Q: What does rev-vdW-DF2 give for the band of the O-H stretch of weakly hydrogen-bonded OH bonded to Si (the lower in wavenumber of 2 such; one mode per cell) at the reacting site after the step O-MoOCl3* + H → O-MoOCl2* + HCl (earlier: MoOCl4 binds at O-H and loses Cl as HCl) on α-cristobalite SiO2(101) with a single-silanol density of 4.9 nm⁻² (1.6 nm² surface cell) (remark: such values missed their lab check in r2SCAN+rVV10; the product may have lower forms)?
A: The harmonic frequency ω is 3515 cm^-1.

Q: What does DFT-PBEsol give for the band of the antisymmetric Si-N stretch of NH bonded to two Si (one mode per cell) at the reacting site after the step Ru(dmbd)(CO)3 → Ru(dmbd)(CO)2* + CO (dmbd = 2,3-dimethylbutadiene) on β-Si3N4(0001) with 6.0 NH2 and 6.0 NH per nm² (1.5 nm² cell) (remark: such values missed their lab check in r2SCAN+rVV10; the product may have lower forms)?
A: The harmonic frequency ω is 909 cm^-1.

Q: What does DFT-PBEsol give for the band of the antisymmetric Hf-O stretch of OH bonded to two Hf (mixed with the bend of OH bonded to two Hf; symmetric Hf-O stretch of OH bonded to two Hf; 3 modes per cell) at the reacting site before the step O-H* + MoO2Cl2 → O-MoO2Cl* + HCl on hydroxylated m-HfO2(001) with 7.6 bridging OH/nm² (1.1 nm² surface cell) (remark: such values missed their lab check in r2SCAN+rVV10; less sure, as it couples to atoms that were held)?
A: The intensity-weighted centroid of the harmonic frequencies is 501 cm^-1.

Task: estimate the PBEsol at r²SCAN's lattice result for the C–Mg complex (C_Al–Mg_Al) in sapphire (Al2O3) (charge +3, C1 symmetry, local vibrational mode: the highest of 3, mainly a stretch of O-C) (remark: its lab check passed, but had no case like this; the ground state's spin is unsure).
Answer: harmonic frequency ω 1441 cm^-1